DFT results

Compound  Case  Method  Remark  Result
N substituting for Si, plus added H, near the SiO2/Si(001) interface in structural model 3  within non-crystalline SiO2, 0.8 Å from interface no. 1  r2SCAN  one site in one model; includes a wider rearrangement of the stack; its rebonding leaves an atom further out short of a bond; the passivant doesn't stay bonded at the defect; its depth differs with its charge; not checked against measurements  binding energy with respect to atomic H (positive = exothermic binding), q = +1 → +1 1.28 eV
F on N's site with added H near the interface of Si3N4 on the polar faces of GaN  3.2 Å inside GaN from interface 1, Si3N4/GaN on the (0001) Ga face  r2SCAN  one site in one model; not checked against measurements  binding energy with respect to atomic H (positive = exothermic binding), q = +1 → +1 2.70 eV; H removal energy referenced to the free atom at E_F = (E_c + E_v)/2 of GaN (positive if bound) 1.82 eV; E_bind(H) (isolated-atom reference, exothermic positive, E_F = E_CBM of GaN) 2.17 eV